HgZnTe2 (I-42d, tetragonal), (110)-oriented surface, 8.9 Å thick | HSE12s | electron affinity (EA) 3.7 eV
B3P2As (P3m1), (11-20) surface, 9.8 Å film | r²SCAN | electron affinity (EA) 4.9 eV
SnN2 (Pa-3, cubic), (001)-oriented surface, 10.2 Å thick | HSE12s | electron affinity (EA) 3.3 eV
Ca8PN4 (F-43m, cubic), (001)-oriented surface, 10.5 Å thick | vdW-DF-C09 | electron affinity (EA) 0.9 eV
magnesium silicide (Fm-3m, cubic), (111)-oriented surface, 14.6 Å thick | r²SCAN+rVV10 | electron affinity (EA) 2.7 eV
K2NaBi (P63/mmc, hexagonal), (10-10)-oriented surface, 4.9 Å thick | HISS | electron affinity (EA) 1.5 eV
InGa2Te3, ultrathin sheet | r²SCAN | electron affinity (EA) 3.5 eV
YBiO2I2 (P4mm, tetragonal), ultrathin sheet, number of layers: 2 | DFT-LDA (remark: doubtful) | electron affinity (EA) 4.8 eV